Computed values

InGaZnO₄ in the amorphous phase, Zn atom (bonded to 4 O; 2.67 Å from the defect) at an O vacancy (charge +2; the missing O was bonded to 1 Ga and 3 Zn; nearest metals Zn at 2.1 Å, Zn at 2.6 Å, Zn at 2.7 Å, Ga at 2.9 Å and In at 3.5 Å) by HSE06 on r2SCAN geometries (remark: such values missed their lab check; a learned potential made the glass) => ⁶⁷Zn quadrupolar coupling constant C_Q -21.9 MHz